Calculated properties

1. RhAu<sub>3</sub> (Pm-3m): hybrid DFT (HSE06) E<sub>form</sub> 0.20 eV/atom
2. Y3Sc2AlN6 (P3m1): DFT (r2SCAN) directional harmonic mean hole mass ⟨1/m<sub>h</sub>*⟩⁻¹ 0.440 mₑ
3. SnGeSi2O8 (Cmm2): DFT (r2SCAN) frequency of the lowest Γ-point optical mode (negative values denote imaginary frequencies) 177.6 cm^-1, average lattice thermal conductivity at 300 K 19.57 W/m-K, Tr(κ<sub>L</sub>)/3 at 300 K with zero isotopic mass variance 20.18 W/m-K
4. GaPtV<sub>6</sub> (Pm-3): hybrid DFT (HSE06) E<sub>form</sub> -0.40 eV/atom
5. RuW (Cmmm), in the TaRu lattice: DFT-PBEsol DOS within ~0.2 eV of E<sub>F</sub> 0.523 states/eV per atom, mean magnitude of the group velocity on the Fermi surface 4.234 10⁵ m/s, orientationally averaged unscreened plasma frequency 4.390 eV, bulk resistivity × MFP, directional mean 13.33 10⁻¹⁶ Ω m²
6. Heusler AlRu<sub>2</sub>Ta: r²SCAN+SOC computed energy gap 0.00 eV
7. Bi<sub>2</sub>ZrCu<sub>2</sub> (P-3m1): WC E<sub>form</sub> -0.09 eV/atom
8. OsYNaH<sub>6</sub> (F-43m): DFT-PBEsol (remark: doubtful) directional harmonic mean hole mass ⟨1/m<sub>h</sub>*⟩⁻¹ 6.690 mₑ